When a surface Si atom (bonded to 3 O, and to O of the adsorbate; 2.3 Å below the adsorbate-free surface's top heavy atom) beside reacted O3 (turned into CH3O3 (with CH3 from the slab, on Si)) on α-cristobalite SiO2(101) with 4.9 Si-CH3 per nm² (coverage 0.61 per nm²) is calculated with r2SCAN+rVV10 (remark: other products may be lower), the shortest Si–O bond is 1.60 Å, the longest Si–O bond is 1.61 Å and the length of the Si-O bond to the adsorbed species is 1.67 Å.